Formula, Space group, Case, Method, Remark, Result
C6H8Cl2N2O2Zn, Pc, holes, HSE06 + SOC, "The holes are so heavy that they may hop rather than move in bands, which the calculation assumes", thermoelectric power at room temperature and a carrier density of 1e+18 cm⁻³ 740 μV/K; thermoelectric power at room temperature and a carrier density of 1e+19 cm⁻³ 542 μV/K; thermoelectric power at room temperature and a carrier density of 1e+20 cm⁻³ 344 μV/K; thermoelectric power at room temperature and a carrier density of 1e+21 cm⁻³ 147 μV/K
barium platinum oxide (Ba5Pt2O9), P321, -, r²SCAN, without LO-TO splitting, highest-frequency Γ mode without LO–TO splitting 603 cm⁻¹
Mg3FeSi2O8, Pmc21, -, r²SCAN+U, -, mean phonon frequency ⟨ω⟩ for Mg atoms 323 cm⁻¹; mean phonon frequency ⟨ω⟩ for Fe atoms 204 cm⁻¹; mean phonon frequency ⟨ω⟩ for Si atoms 591 cm⁻¹; mean phonon frequency ⟨ω⟩ for O atoms 500 cm⁻¹
Cs2RbAs, P63/mmc, -, r²SCAN+rVV10, -, mean phonon frequency ⟨ω⟩ for Cs atoms 49 cm⁻¹; mean phonon frequency ⟨ω⟩ for Rb atoms 63 cm⁻¹; mean phonon frequency ⟨ω⟩ for As atoms 82 cm⁻¹
Ag2CdSiSe3S, Cm, -, r²SCAN, -, Kurtz–Perry effective second-harmonic generation coefficient dKP 17.9 pm/V; largest second-harmonic generation d coefficient for all-parallel polarisations 35.9 pm/V; nonlinear optical Miller delta δM 0.090 pm/V
spinel zinc rhodium oxide, -, -, r²SCAN, -, one-dimensional rms displacement of Zn atoms at 0 K 0.040 Å; one-dimensional rms displacement of Rh atoms at 0 K 0.029 Å; one-dimensional rms displacement of O atoms at 0 K 0.049 Å
RbAuO2, Cmcm, at 300 K, r²SCAN, -, median speed of heat-carrying phonons along the lowest-κ direction 0.90 km/s; κ-weighted median phonon lifetime for transport along the least conductive direction 17 ps
yttrium zinc sulfide (Y4ZnS3), I4/mmm, -, r²SCAN, -, ρa(300 K) 39 micro-ohm cm; electrical resistivity along the c axis at room temperature 31 micro-ohm cm
Ba2GaSbS5, Pnma, -, r²SCAN+rVV10, -, one-dimensional rms displacement of Ba atoms at 0 K 0.041 Å; one-dimensional rms displacement of Ga atoms at 0 K 0.044 Å; one-dimensional rms displacement of Sb atoms at 0 K 0.041 Å; one-dimensional rms displacement of S atoms at 0 K 0.056 Å
scandium gallium nitride (ScGa3N4), Cm, -, r²SCAN, signs depend on the cell's orientation, piezoelectric coefficient e11 -0.49 C/m2; piezoelectric coefficient e12 0.27 C/m2; piezoelectric coefficient e13 0.06 C/m2; piezoelectric coefficient e15 -0.64 C/m2; piezoelectric coefficient e24 0.33 C/m2; piezoelectric coefficient e26 0.17 C/m2
Li4Ca2MgSi2N6, C2/m, -, r²SCAN, -, one-dimensional rms displacement of Li atoms at 298 K 0.105 Å; one-dimensional rms displacement of Ca atoms at 298 K 0.070 Å; one-dimensional rms displacement of Mg atoms at 298 K 0.118 Å; one-dimensional rms displacement of Si atoms at 298 K 0.059 Å; one-dimensional rms displacement of N atoms at 298 K 0.071 Å
barium titanium vanadium oxide (BaTiV2O8), P-3m1, p-type carriers, r²SCAN + SOC, -, thermoelectric power at 600 K and a carrier density of 1e+18 cm⁻³ 707 μV/K; thermoelectric power at 600 K and a carrier density of 1e+19 cm⁻³ 508 μV/K; thermoelectric power at 600 K and a carrier density of 1e+20 cm⁻³ 311 μV/K; thermoelectric power at 600 K and a carrier density of 1e+21 cm⁻³ 133 μV/K